First-principles data

We ran r²SCAN on Hf2Cu2Sn [P4/mbm] and found that its average Bader charge of Hf is 1.48 e, its average Bader charge of Cu is -1.14 e and its average Bader charge of Sn is -0.67 e.
We ran r2SCAN+rVV10 on C4H6F4Li2N2O11S4 [P-1] and found that its average Bader charge of Li is 0.92 e, its average Bader charge of C is 0.77 e, its average Bader charge of N is -1.76 e, its average Bader charge of H is 0.09 e, its average Bader charge of S is 3.92 e and its average Bader charge of O is -1.34 e.
When C20H32Ag2N6O6P2 [P-1] is calculated with r2SCAN+rVV10, the average Bader charge of Ag is 0.46 e, the average Bader charge of C is 0.27 e, the average Bader charge of P is 1.63 e, the average Bader charge of O is -1.26 e, the average Bader charge of N is -1.06 e and the average Bader charge of H is 0.13 e.
We ran r²SCAN on hexagonal close-packed osmium and found that its average Bader charge of Os is 0.00 e.
When KMnNpSe3 [P21/m] is calculated with r2SCAN+rVV10, the average Bader charge of K is 0.82 e, the average Bader charge of Mn is 0.98 e, the average Bader charge of Np is 1.78 e and the average Bader charge of Se is -1.20 e.
When Ba2Au3Al4Ge [P-4m2] is calculated with r²SCAN, the average Bader charge of Ba is 1.25 e, the average Bader charge of Au is -2.24 e, the average Bader charge of Al is 1.38 e and the average Bader charge of Ge is -1.26 e.
We ran r²SCAN on SrGaO2Cl [C2/m] and found that its average Bader charge of Sr is 1.63 e, its average Bader charge of Ga is 1.93 e, its average Bader charge of O is -1.37 e and its average Bader charge of Cl is -0.83 e.
When Na4ZnP6O18·6H2O [P-1] is calculated with r²SCAN, the average Bader charge of Na is 0.90 e, the average Bader charge of Zn is 1.46 e, the average Bader charge of H is 0.63 e, the average Bader charge of P is 3.87 e and the average Bader charge of O is -1.49 e.
We ran r2SCAN+rVV10 on BaMgAs2 [Fmm2] and found that its average Bader charge of Ba is 1.33 e, its average Bader charge of Mg is 1.58 e and its average Bader charge of As is -1.45 e.
We ran r²SCAN on LuCu4Al8 [I4/mmm] and found that its average Bader charge of Lu is 1.45 e, its average Bader charge of Cu is -1.55 e and its average Bader charge of Al is 0.60 e.
We ran r2SCAN+U on Ba3BiFe2O9 [P-3m1] and found that its average Bader charge of Ba is 1.59 e, its average Bader charge of Bi is 2.52 e, its average Bader charge of Fe is 1.94 e and its average Bader charge of O is -1.24 e.
We ran r²SCAN on KTlSO4 [P21/m] and found that its average Bader charge of K is 0.88 e, its average Bader charge of Tl is 0.84 e, its average Bader charge of S is 4.02 e and its average Bader charge of O is -1.44 e.
When B3 beryllium selenide is calculated with r²SCAN, the average Bader charge of Be is 1.64 e and the average Bader charge of Se is -1.64 e.
We ran r²SCAN on IrPtGe2 [P21/m] and found that its average Bader charge of Ir is -0.64 e, its average Bader charge of Pt is -0.63 e and its average Bader charge of Ge is 0.63 e.
We ran r²SCAN on Pt4Ag7 [Cm] and found that its average Bader charge of Pt is -0.29 e and its average Bader charge of Ag is 0.17 e.
We ran r²SCAN on Dy3CoGaS7 [P63] and found that its average Bader charge of Dy is 1.99 e, its average Bader charge of Co is 0.94 e, its average Bader charge of Ga is 1.32 e and its average Bader charge of S is -1.18 e.